Simulation summary

crystal; symmetry; system; functional; on-site force constant of Ni (softest direction) [eV/Å²]; on-site force constant of Ni (intermediate direction) [eV/Å²]; on-site force constant of Ni (stiffest direction) [eV/Å²]
3C-silicon carbide; No. 216; point defect Ni_i, q = +1, 1 unpaired spin; HSE06; 12.1; 15.7; 19.4